{"compound": "clean Ru(0001)", "system": "surface Ru atom (bonded to 9 Ru, and to Ga of the adsorbate; level with the adsorbate-free surface's top heavy atom; one of 3 alike) beside reacted GaMe3 (split into CH3Ga (on Ru) and 2 × CH3 (on Ru)), at a coverage of 0.99/nm²", "method": "PBEsol ΔSCF on r2SCAN+rVV10 geometries", "remark": "its lab check passed, but had no case like this; other products may be lower", "Ru 3d5/2 BE (vs. EF, one-point calibration to experiment) [eV]": 279.62, "XPS chemical shift of Ru 3d5/2 from the substrate component [eV]": -0.37}